Simulation summary

formula	system	theory	remark	log10 of the reactive sticking coefficient at 300 °C, neglecting site blocking by the layer
the reaction HCOOH* → HCOO* + H* on Rh(211) precovered with 1.7 (MeCp) per nm²	1.78 nm² cell	harmonic transition-state theory on RPBE//rev-vdW-DF2	the layer has a lower arrangement that the search missed; any barrier to entering the layer is left out	-1.9
conversion of surface-bound CH3OH to surface-bound CH3O and one H adatom on Ru(10-15) with acac preadsorbed at an areal density of 1.8 nm⁻²	1.69 nm² cell, acac: acetylacetonate	harmonic transition-state theory on optB88-vdW//rev-vdW-DF2	the same calculation in rev-vdW-DF2 missed its lab check on clean surfaces' barriers; the barrier may be too high, as the path starts above the reactants' lowest state; any barrier to entering the layer is left out	-0.2
*IrH(PF3)4 → *Ir(PF3)4 + *H on Ir(111) predosed with oxygen to 5.0 atoms nm⁻²	1.61 nm² cell	harmonic transition-state theory on rev-vdW-DF2	this method missed its lab check on clean surfaces' barriers; any barrier to entering the layer is left out; the saddle is mainly another motion than the bond's breaking	-4.9
reaction Mo(CH2CHCH2)Cp(CO)2* → Mo(CH2CHCH2)Cp(CO)* + CO* on Mo(110) precovered with 9.1 CO per nm²	1.75 nm² cell	harmonic transition-state theory on r²SCAN+rVV10//rev-vdW-DF2	the same calculation in rev-vdW-DF2 missed its lab check on clean surfaces' barriers; any barrier to entering the layer is left out; may be too fast, as any rise to the separated fragments isn't counted	0.0